First-principles data

compound, space group, system, theory, DOS within ~0.4 eV of EF [states/eV per atom]
Hf3ZrGe4Sb4, I4mm, at 1 GPa, HSE06, 0.273